hybrid DFT (HSE06) gives La substituting for Sr in Sr2WAgO6 in C2/m (1 in 6) (remark: doubtful: the cells may differ in a second way, such as a distortion that only some of them made, so their differences needn't come from the stated change) a substitution energy of -4.12 eV. evGW@r2SCAN predicts that Sb2GeO5 in Cmc21 has a theoretical band gap of 4.48 eV. r2SCAN+D3(BJ) predicts that a neutral vacant Mg site in ordered Mg0.5Hg0.5S in I-42d (40-atom simulation cell, with respect to the elemental phases) has a formation energy of 6.20 eV. DFT (LDA) gives a (100)-oriented SnPb3Se4 surface in I4/mmm (film thickness 9.1 Å) a theoretical band gap of 0.39 eV. HSE06+D3(BJ) gives a neutral Sn antisite on the Pt site (next to 3 S and 3 Se) in Pt3SnS3Se5 in Pm (24-atom simulation cell, with respect to the elemental phases) (remark: doubtful: it includes the strain energy of another functional's geometry) a formation energy of -0.26 eV. DFT (r2SCAN) predicts that InAgMgS3 in Cm has a volume of 23.9 Å³/atom. MS-PBEl gives SnCdPb2S4 in Pmm2 a theoretical gap between filled and empty levels of 0.000 eV. r2SCAN+rVV10 gives a (100)-oriented AgNiLaSi2 surface in P4/nmm (film thickness 6.3 Å) a surface energy of 1.69 J/m2. mBEEF predicts that a (010)-oriented CsHSe surface in P21/m (film thickness 11.1 Å) has a theoretical band gap of 3.25 eV. DFT (PBEsol) gives a neutral Nb-on-Al antisite (site 2 of 4) in Hf3NbAl8 in R3m (48-atom cell, from the pure elements) a formation energy of 0.60 eV. HSEsol gives a (110)-oriented Cs5H4Br surface in C2/m (film thickness 13.0 Å) a theoretical band gap of 2.92 eV. AM05 predicts that a neutral vacant Mo site (site 1 of 2) in a sheet of Mo2WSe6 (supercell of 27 atoms) (remark: doubtful) has a work function of 5.00 eV.